Computed values

r²SCAN run on intermetallic Ti5Mo (P-1, triclinic) finished: heat of formation = -0.01 eV/atom
HSE run on ZnCu2SiSeS3 (Cm, monoclinic) finished: calculated energy gap = 2.26 eV
r²SCAN+rVV10 run on BiSb3Se6 (P21/m, monoclinic) finished: average volume per atom = 28.4 Å³ per atom
r²SCAN run on In5As3S3 (Pmm2, orthorhombic) finished: heat of formation = -0.52 eV/atom